DFT results

Formula; Case; Functional; Remark; Ga 2p3/2 binding energy shift relative to the substrate peak [eV]; Initial-state component of the Ga 2p3/2 binding energy shift with respect to the substrate line [eV]; ΔBE_final(Ga 2p3/2) vs. substrate peak [eV]
OH-terminated amorphous InGaZnO4 (6.9 OH nm⁻²); "surface Ga atom (bonded to 4 O; 1.6 Å below the adsorbate-free surface's top heavy atom) beside the adsorbed product of the step O-H* + O-GaMe2* → (O)2GaMe* + CH4 (earlier: GaMe3 binds at O-H and loses Me as CH4), at a coverage of 0.86/nm²"; r²SCAN ΔSCF on r²SCAN+rVV10 geometries; "its lab check passed, but had no case like this; one small patch, and a learned potential made the glass; the surface is metastable, as it has a lower form; the product may have lower forms"; 0.22; -0.12; 0.34